Compound, Space group, System, Method, Remark, Result
Ba-Pd-Li-Ga compound BaPdLiGa, R3m, -, optPBE-vdW, -, V/N 25.1 Å³ per atom
UNi2P2, P4/nmm, -, LDA, -, computed E_g 0.00 eV
Ta-Zr-Fe compound Ta4ZrFe5, P4/mmm, under 6 GPa pressure, r²SCAN+rVV10, -, V/N 14.2 Å³ per atom
Cs2KTiF6 (cesium potassium titanium fluoride), Fm-3m, -, MS-PBEl, "doubtful: the cells may be in different spin or electronic states, so their differences needn't come from the stated change", electronic density of states near the Fermi level (within about 0.2 eV) 0.828 states/eV per atom